DFT results

r2SCAN meta-GGA predicts that Mg2ZrTaN4 in P2/m has a density of electronic states g(E) within roughly 0.2 eV on either side of the Fermi level of 0.199 states/eV per atom.